Computed values

[r2SCAN] PbSi₂Ge₃ in Cm: volume = 24 Å³/atom
[PBEsol] InScO₃ in P3m1, -1.2% biaxial strain in the (11-20) plane: volume = 11 Å³/atom